When MgZnO2 (R3m, no. 160) is calculated with PBEsol (remark: without LO-TO splitting), the ω_max(Γ) is 542 cm⁻¹.
When HfZrTi2N4 (R3m) is calculated with PET-OMAD-S (machine-learned potential) (remark: without LO-TO splitting), the ω_max(Γ) is 581 cm⁻¹.